DFT results

formula, space group, case, method, density of states within about 0.2 eV of the Fermi energy [states/eV per atom], strain energy [meV/atom], mean in-plane stress σ_∥ (positive = tensile) [GPa]
NiPdGe, "P3m1, trigonal", biaxially strained by +1.6% in the (0001) plane, GGA-PBE, 0.569, 3.172, 2.009